When Pb3Be2S5 (I4/mmm) is calculated with MACE-MPA-0 (machine-learned potential) (remark: doubtful: it relaxed to a cell whose proportions differ from the given one's by over 8%), the volume per atom is 24.6 Å³ per atom. We ran PET-OMat-S (machine-learned potential) on InGa$_2$Se$_4$ (P$\bar{4}$2m, No. 111) (-1.2% biaxial strain in the (100) plane) and found that its volume per atom is 29.2 Å³ per atom. We ran r2SCAN meta-GGA on Ti4B3C (Pm-3m) and found that its calculated density is 4.362 g/cm³, its mean nearest-neighbor separation is 2.239 angstrom, its lattice parameter a is 4.478 angstrom and its average nearest-neighbor distance at the 6-coordinate Ti site is 2.239 angstrom. We ran DFT (PBEsol) on AgBiSb2Te4 (Pmmm) and found that its energy per atom referenced to the I4/mmm atomic arrangement is -3.267 meV atom⁻¹. We ran DFT (PBEsol) on CsNaTlPO$_4$ (I$\bar{4}$, No. 82) and found that its volume per atom is 17.3 Å³ per atom. We ran optB86b-vdW on Ta$_3$TiC$_2$Si$_2$ (P3m1, No. 156) (remark: doubtful: it includes the strain energy of another functional's geometry) and found that its formation energy from the elements is -0.65 eV atom⁻¹. We ran GAM on PdCo$_6$Sn$_4$ (P3m1, No. 156) (remark: doubtful: it includes the strain energy of another functional's geometry) and found that its formation energy from the elements is 0.03 eV atom⁻¹. When ZrNb$_2$VN$_4$ (P2/m, No. 10) (spins ferromagnetic) is calculated with r2SCAN meta-GGA, the net magnetization is 0.18 μB per atom.